Compound  Symmetry  System  Functional  Remark  Result
ordered Hf₀.₅Zr₀.₅O₂  Pc, no. 7  defect pair of F replacing O and a H interstitial defect, at an O site coordinated by 1 Hf and 2 Zr (mean distance 2.11 Å), magnetic moment 1 μB in charge state -1 and 0 μB in charge state -2  HSE06  one charge is never the lowest (negative U); one vibration describes it poorly; such values missed their lab check  Huang Rhys factor (charge -1, from the geometry of charge -2) 38; effective phonon energy (charge -1, along the -1/-2 configuration coordinate) 29 meV; effective phonon energy (charge -2, along the -1/-2 configuration coordinate) 28 meV
amorphous HfAl2O5  -  reaction Hf-O + NH3 → Hf-NH2 + H-O of one molecule with one Hf-O bond, at one 1.95 Å bond picked for a low transition state, with the attacked Hf bonded to 6 O, and the leaving O to 1 Al and 1 Hf at an angle of 161° to the bond  r²SCAN+rVV10  a learned potential made the glass; other bonds change too; includes a lasting rearrangement of the glass  zero-point correction to the energy of the molecule beside the bond before it reacts (relative to the free gas and the empty glass) 0.14 eV
ordered Mg₀.₅Zn₀.₅Se  P4̄m2, no. 115  Si replacing Se, alloy with an ordered atomic arrangement  HSE06  this charge state isn't settled  distance from the Si atom to its nearest neighbour, Se (charge +4) 2.37 Å; displacement of the Si atom from the lattice site (charge +4) 2.31 Å; distance from the Si atom to its nearest neighbour, Zn (charge +2) 2.31 Å; displacement of the Si atom from the lattice site (charge +2) 1.96 Å; distance from the Si atom to its nearest neighbour, Zn (charge 0) 2.39 Å; displacement of the Si atom from the lattice site (charge 0) 0.20 Å
bare α-Al2O3(1-102)  -  ordered monolayer of the carboxylic acid C7H6O2 (R-COOH → RCOO* + H*, R = phenyl, H* on a surface anion), 4.11 molecules per nm², 2 per cell  optB88-vdW on rev-vdW-DF2 geometries  not checked against measurements  reaction energy per molecule (from the uncoated surface and the gas, negative if favourable) -3.55 eV
ZnInGaO₄  R3m, no. 160  W replacing In, ordered configuration, +2 charge state, spin moment 1 μB, carrier scattering excluded, defect density 1e20 cm⁻³  PBEsol (partly with r²SCAN force constants) + T-matrix and Boltzmann transport  the same calculation in r2SCAN missed its lab check on dopants that give free carriers; the defect's scattering is probably a little low; leaves out scattering by the defect's spin or reorientation; the change in the bonds probably reaches beyond the atoms calculated; the real, disordered material conducts heat much less well; sensitive to a small gap between the defect's levels  mean phonon-defect scattering rate from the force-constant change alone (0.5 THz) 0.064 ns⁻¹; mean phonon-defect scattering rate from the force-constant change alone (1 THz) 1.2 ns⁻¹; mean phonon-defect scattering rate from the force-constant change alone (1.5 THz) 11 ns⁻¹; mean phonon-defect scattering rate from the force-constant change alone (2 THz) 100 ns⁻¹; mean phonon-defect scattering rate from the force-constant change alone (3 THz) 53 ns⁻¹; mean phonon-defect scattering rate from the force-constant change alone (4 THz) 96 ns⁻¹
zircon (ZrSiO₄)  -  defect pair of Al replacing Si and a H interstitial defect, charge 0, C1 symmetry, local vibrational mode: the 2nd highest of 4, a bend or wag of H across its bond to O  r2SCAN  may lie within the host's longitudinal optical band  share of the mode's kinetic energy (on the defect's H) 0.89; share of the mode's kinetic energy (on an O 0.98 Å from the defect's H) 0.04; angle of the motion from the c axis (for the defect's H) 74 degrees
amorphous indium gallium oxide with an atomic In:Ga ratio of 2:1  -  O atom (bonded to 4 In; 2.76 Å from the defect) at an O vacancy (charge 0; the missing O was bonded to 4 In; nearest metals In at 1.7 Å, In at 1.9 Å, In at 2.3 Å, In at 2.4 Å and Ga at 3.5 Å)  LAK on r²SCAN geometries  such values missed their lab check; a learned potential made the glass; it may ionize in a larger cell; the sign means little, as η is near 1  quadrupole coupling C_Q of ¹⁷O -3.17 MHz
reaction AlH2(Cp)* → AlH(Cp)* + H* on Al-terminated Ni2Al3(10-11)  -  -  harmonic transition-state theory on optB88-vdW//rev-vdW-DF2  the same calculation in rev-vdW-DF2 missed its lab check on barriers; an adsorbate's ring lies on the surface, and has nearly left its metal  log10 of the forward rate constant in s⁻¹ (200 °C) 9.3; log10 of the forward rate constant in s⁻¹ (300 °C) 10.4; log10 of the forward rate constant in s⁻¹ (400 °C) 11.2